{"compound": "(001)-oriented rock-salt zirconium nitride surface", "space_group": "Fm-3m", "system": "thickness t = 11.4 Å", "method": "PBE", "average DOS within approximately ±0.2 eV of the Fermi level [states/eV per atom]": 0.332}
{"compound": "(11-20)-oriented BiGaMg4 surface", "space_group": "R-3m", "system": "thickness t = 9.3 Å", "method": "PBEsol", "remark": "doubtful", "average DOS within approximately ±0.2 eV of the Fermi level [states/eV per atom]": 0.112}